PBEsol ΔSCF on r2SCAN+rVV10 geometries gives an F atom (bonded to B; one of 3 alike) of intact adsorbed BF3 on dehydrated a-SiO₂ surface carrying free OH groups (1.4 per nm²) alongside strained, exposed Si atoms (surface coverage 0.69 nm⁻²) (remark: its lab check passed, but had no case like this; one small patch, and a learned potential made the glass; the surface is metastable, as it has a lower form; at best metastable, as a reacted form is lower) a binding energy E_b of the fluorine 1s level with respect to the vacuum level of the surface without adsorbates (calibrated to one measured line) of 691.28 eV.

LAK on r2SCAN geometries predicts that an In atom (bonded to 6 O at 2.07 to 2.50 Å) in amorphous In-Zn oxide (In:Zn = 5:1) (defect-free, quenched sample 2) (remark: such values missed their lab check, which had only other elements; a learned potential made the glass; the sign means little, as η is near 1) has a C_Q (e²qQ/h) of ¹¹⁵In of 227 MHz.

r²SCAN predicts that an O atom (bonded to 2 In and 1 Zn; 3.73 Å from the defect) at an O vacancy (charge 0; the missing O was bonded to 2 In and 1 Zn; nearest metals Zn at 1.7 Å, In at 1.8 Å, In at 2.3 Å, Ga at 3.2 Å and Ga at 3.2 Å) in amorphous InGaZnO4 (cooled at 270 K/ps) (remark: such values missed their lab check; a learned potential made the glass) has a ¹⁷O C_Q of 3.59 MHz and an electric field gradient asymmetry parameter of 0.59.

transition-state theory with Eckart tunneling on ωB97M-V//ωB97X-D3(BJ) gives the gas-phase ligand exchange Ir(MeCp)(cod) + Al(CH3)3 → Ir(CH3)(cod) + Al(MeCp)(CH3)2 (cod: 1,5-cyclooctadiene) (remark: not checked against measurements; in ωB97M-V at 300 °C it's limited by the products' separation, so only an upper bound; part of the path wasn't followed, so the barrier may be higher) a log10 of the high-pressure-limit rate constant (cm³ molecule⁻¹ s⁻¹) at 100 °C of -34.2, a log10 of the high-pressure-limit rate constant (cm³ molecule⁻¹ s⁻¹) at 200 °C of -28.6, a log10 of the high-pressure-limit rate constant (cm³ molecule⁻¹ s⁻¹) at 300 °C of -25.0 and a log10 of the high-pressure-limit rate constant (cm³ molecule⁻¹ s⁻¹) at 400 °C of -22.5.

HSE06+rVV10 on r2SCAN+rVV10 geometries gives a lone Ni atom on unsupported monolayer 1H-MoS₂ with one S vacancy on the upper face, under 6% in-plane biaxial tension (remark: the same calculation in r2SCAN+rVV10 missed its lab check) a binding energy at the most stable site, relative to the free atom (positive = bound) of 3.38 eV, an E_TS (through-sheet penetration, free atom = 0) of -3.26 eV, an energy at the most stable site relative to an adatom on the pristine sheet of -0.80 eV and an energy difference between the penetration transition state and an adatom on the pristine sheet, positive if the transition state is higher of -0.67 eV.

r2SCAN+rVV10 gives Hf-substituted anatase TiO₂ (1 Hf on Ti sites per 8 formula units) ((001) epitaxial film at a biaxial misfit strain of +2%, P2 phase) (remark: not checked against measurements) a normalised weight w_O at the valence band edge of 0.97 and a proportion of the conduction band edge derived from titanium states of 0.95.

DD-PBE0 on HSE06 geometries gives a nearest-neighbor N_O–Al_Hf pair in monoclinic hafnia in P2₁/c (charge +1, spin 1/2, on the O site with 3 Hf at a mean 2.08 Å, about C1 symmetry, nucleus: O with 3 Hf at 2.05 to 2.13 Å, 2.64 Å from the atom with the most spin) (remark: this charge is never the stable one; the sign means little, as η is near 1) an e²qQ/h for ¹⁷O of -0.65 MHz.

HSE06 gives one H2O molecule incorporated in a-In₂O₃ (intact or as two OH groups) (mean over sites beside voids, Fermi level at the conduction band minimum, against water vapour) (remark: a learned potential made the glass; not checked against measurements, and a related check on crystals missed; without dispersion) a formation energy (charge 0, as two hydroxyls) of -1.14 eV and a formation energy (charge 0, as a whole molecule) of -0.46 eV.